Computed values

Al2Ni2Si (No. 156) by r²SCAN -> magnetic moment 0.0 μ_B/atom
strontium hydroxide (Sr(OH)2) (No. 62) by r²SCAN+rVV10 -> magnetic moment 0.0 μ_B/atom
HeMg12 (P-31m) by r²SCAN -> magnetic moment 0.0 μ_B/atom
LuCuGa3 (P4/nmm) by r²SCAN -> magnetic moment 0.0 μ_B/atom